[PET-OMat-S+D3(BJ) (machine-learned potential)] SO2 (sulfur dioxide) [No. 41], +0.8% uniaxial strain along [100]: strain energy = 0.047 meV per atom, uniaxial stress (+ tensile, − compressive) = 0.106 GPa
[SevenNet-l3i5 (machine-learned potential)] Cu2Gd [No. 74], -1.5% biaxial strain in the (001) plane: strain energy = 1.916 meV per atom, ⟨σ∥⟩ (tension positive) = -1.113 GPa
[r2SCAN] Ti3Sr2BaO9 [No. 164], +0.8% uniaxial strain along [11-20]: strain energy = 0.652 meV per atom, uniaxial stress (+ tensile, − compressive) = 2.381 GPa
[PET-MAD-S 1.6 (machine-learned potential)] Ir6MoNb [No. 187], +2.4% uniaxial strain along [1-100]: strain energy = 11.02 meV per atom, uniaxial stress (+ tensile, − compressive) = 10.07 GPa
[r2SCAN] GeSe2 [I-42d], -1.5% biaxial strain in the (110) plane: strain energy = 1.547 meV per atom, ⟨σ∥⟩ (tension positive) = -0.592 GPa
[MACE-MPA-0 (machine-learned potential)] AgAlMo8Nb4Ti2 [No. 12], -1.6% uniaxial strain along [100]: strain energy = 1.679 meV per atom, uniaxial stress (+ tensile, − compressive) = -2.102 GPa
[PET-OMat-S (machine-learned potential)] Al6N2P3As [No. 156], +2% biaxial strain in the (0001) plane: strain energy = 7.407 meV per atom, ⟨σ∥⟩ (tension positive) = 3.320 GPa
[PET-MAD-S 1.6 (machine-learned potential)] ordered Mg0.25Cd0.25Zn0.25Hg0.25Te [No. 25], +2% uniaxial strain along [010], other dimensions held: strain energy = 2.558 meV per atom, uniaxial stress (+ tensile, − compressive) = 1.217 GPa
[GAM] pyrochlore-type indium disilicate, -1% biaxial strain in the (001) plane: strain energy = 3.119 meV per atom, ⟨σ∥⟩ (tension positive) = -4.580 GPa
[PET-OMat-S (machine-learned potential)] ordered CuGa0.5Al0.5Se2 [No. 39], +2.4% biaxial strain in the (001) plane: strain energy = 5.013 meV per atom, ⟨σ∥⟩ (tension positive) = 1.466 GPa
[LDA] PdPtCu2O4 [P2/m], -3% uniaxial strain along [001] (remark: doubtful): strain energy = 9.593 meV per atom
[MACE-MPA-0 (machine-learned potential)] AuIn3Sr4N4 [No. 107], -1.5% biaxial strain in the (001) plane: strain energy = 3.130 meV per atom, ⟨σ∥⟩ (tension positive) = -1.666 GPa
[r2SCAN] Nb5Te4 [No. 87], +2% uniaxial strain along [001] (remark: doubtful): strain energy = 1.628 meV per atom
[PET-OMAD-S+D3(BJ) (machine-learned potential)] Cd2As3I [No. 15], +1% biaxial strain in the (010) plane: strain energy = 0.887 meV per atom, ⟨σ∥⟩ (tension positive) = 0.582 GPa
[PBEsol] Cu2CdSnTe4 [I-42m], -1.5% uniaxial strain along [100]: strain energy = 0.725 meV per atom, uniaxial stress (+ tensile, − compressive) = -0.489 GPa
[r2SCAN] V2TiSrO8 [No. 164], +1.2% biaxial strain in the (11-20) plane: strain energy = 1.412 meV per atom, ⟨σ∥⟩ (tension positive) = 1.548 GPa
[PBEsol] AgAuCl6 [No. 149], +1.5% biaxial strain in the (0001) plane: strain energy = 1.154 meV per atom, ⟨σ∥⟩ (tension positive) = 0.635 GPa
[PBEsol] CdZnS2 [P-4m2], +0.8% biaxial strain in the (110) plane: strain energy = 0.498 meV per atom, ⟨σ∥⟩ (tension positive) = 0.539 GPa
[PET-MAD-S 1.6 (machine-learned potential)] Zr3Au2In [P4/mmm], +1% uniaxial strain along [001]: strain energy = 0.383 meV per atom, uniaxial stress (+ tensile, − compressive) = 0.567 GPa
[PET-OMat-S (machine-learned potential)] Sr2Au4AgSn3 [P-4m2], +2% biaxial strain in the (001) plane: strain energy = 1.266 meV per atom, ⟨σ∥⟩ (tension positive) = 0.440 GPa
[CHGNet 0.3.0 (machine-learned potential)] L10 RhV, +1.12% shear strain between [110] and [001] (remark: doubtful: it relaxed to a cell whose proportions differ from the given one's by over 8%): strain energy = 0.249 meV per atom, shear stress component = 0.506 GPa
[PET-OMat-S (machine-learned potential)] ordered NbS1.5Te0.5, freestanding sheet, -1.6% uniaxial strain along a shortest lattice vector: strain energy = 1.329 meV per atom, 2D uniaxial stress σ (positive in tension) = -0.782 N/m
[PBEsol] GeSb2Te4 [R-3m], +1.5% biaxial strain in the (0001) plane (remark: doubtful): strain energy = 2.607 meV per atom
[PBEsol] In4Ga3As4Sb3 [No. 160], -2% biaxial strain in the (0001) plane: strain energy = 8.777 meV per atom, ⟨σ∥⟩ (tension positive) = -2.504 GPa
[PET-MAD-S 1.6 (machine-learned potential)] ordered In0.25Al0.75Sb0.25As0.75 [No. 156], +1% biaxial strain in the (0001) plane: strain energy = 2.127 meV per atom, ⟨σ∥⟩ (tension positive) = 1.300 GPa
[BEEF-vdW] AuBe5-type Ni5U, +4.5% biaxial strain in the (111) plane: strain energy = 42.71 meV per atom, ⟨σ∥⟩ (tension positive) = 10.81 GPa
[r2SCAN] Ni2CaAs2 [No. 129], -1.5% biaxial strain in the (001) plane: strain energy = 3.902 meV per atom, ⟨σ∥⟩ (tension positive) = -2.361 GPa
[PET-OMat-S (machine-learned potential)] Ti5Co4Al [P4/mmm], -3% biaxial strain in the (110) plane, other dimensions held: strain energy = 27.57 meV per atom, ⟨σ∥⟩ (tension positive) = -11.37 GPa
[SevenNet-0 (machine-learned potential)] InY3S6 [No. 36], -1.5% uniaxial strain along [100]: strain energy = 1.534 meV per atom, uniaxial stress (+ tensile, − compressive) = -1.369 GPa
[r²SCAN+D3(BJ)] tetradymite (Bi2Te2S) [No. 166], +2.25% shear strain between [1-100] and [0001]: strain energy = 0.718 meV per atom, shear stress component = 0.297 GPa
[MACE-MPA-0 (machine-learned potential)] FeRu2V5 [No. 139], +1% uniaxial strain along [001]: strain energy = 1.019 meV per atom, uniaxial stress (+ tensile, − compressive) = 2.488 GPa
[r2SCAN] HfLi2K2S4 [No. 12], +3.38% shear strain between [010] and [001]: strain energy = 1.215 meV per atom, shear stress component = 0.536 GPa